With r2SCAN, we obtain for the (100) facet of cubic IrLaSi (space group No. 198) (Ir termination above La) a surface energy of 1.58 J/m2.

Calculations on the (110) facet of B2 NiSi (space group No. 221) (NiSi termination above NiSi) with r2SCAN yield a surface energy of 0.53 J/m2.

Calculations on the (11-2) surface of La6As3PS2 (space group C2/m) (ending in La6As3PS2 over La6As3PS2) with r2SCAN+rVV10 yield a surface energy of 0.79 J/m2.

Calculations on the (011̄5) facet of rhombohedral C₂MgNa₂O₆ (space group No. 148) (O termination above O and O) with r2SCAN yield a surface energy of 0.46 J/m2.

With r2SCAN, we obtain for the (010) surface of Rb2Ga2O(BO3)2 (space group P21/c) (ending in O over 2 O) a surface energy of 0.85 J/m2.

Calculations on the (011̄2) facet of rhombohedral AgO₃Ru (space group No. 148) (O termination above O) with r2SCAN yield a surface energy of 0.79 J/m2.

Calculations on the (010) surface of LaF3 (space group Pmmn) (ending in half a plane of F over LaF) with r2SCAN yield a surface energy of 0.93 J/m2.

With r2SCAN, we obtain for the (110) surface of fcc Ca (space group Fm-3m) (ending in half a plane of Ca over Ca) a surface energy of 0.60 J/m2.

With r2SCAN, we obtain for the (112) facet of tetragonal Ba₂In₅Mg₃ (space group No. 115) (2 In termination above Ba₂Mg₃In) a surface energy of 0.68 J/m2.

Calculations on the (100) facet of orthorhombic Ca₂Ge (Ca termination above Ca) with r2SCAN yield a surface energy of 0.86 J/m2.

With r2SCAN, we obtain for the (110) surface of NaBa2ReO6 (space group Fm-3m) (ending in 2 O over NaBa2ReO2) a surface energy of 0.75 J/m2.

With r2SCAN, we obtain for the (101̄) facet of monoclinic Ba₂CuH₆O₆ (space group No. 14) (H termination above O) a surface energy of 0.39 J/m2.

Calculations on the (100) facet of tetragonal As₅Ba₈Se (space group No. 82) (a half layer of As termination above 2 Ba) with r2SCAN+rVV10 yield a surface energy of 0.60 J/m2.

With r2SCAN+rVV10, we obtain for the (001) facet of tetragonal As₂Eu₄O (space group No. 139) (Eu termination above As) a surface energy of 0.72 J/m2.

Calculations on the (101̄0) facet of layered hexagonal MgMoN₂ (Mo (out of MoN₂) termination above 2 N (out of MoN₂) and 2 Mg) with r2SCAN yield a surface energy of 2.64 J/m2.

Calculations on the (011̄5) facet of rhombohedral Br₃Cr (space group No. 148) (Br termination above Br) with r2SCAN+U+rVV10 yield a surface energy of 0.33 J/m2.